Simulation summary

HSE06 predicts that monoclinic La4AgSe7 (space group C2/m) (remark: doubtful: it includes the strain energy of another functional's geometry) has a formation energy per atom of -1.85 eV per atom.
When PuAl3 (phase not stated) is measured, the formation enthalpy is -180.8 kJ/mol. LDA predicts that cubic PuAl3 has a formation energy per atom of -0.37 eV per atom.